Calculated properties

RPBE at r²SCAN's lattice run on zinc-blende GaP (space group F-43m), Cd on Ga's site next to O on P's site, charge -2, Cs symmetry finished: O–Ga separation averaged over 2 neighbours of the defect's oxygen atom (64-site supercell, single-k-point sampling) = 1.911 Å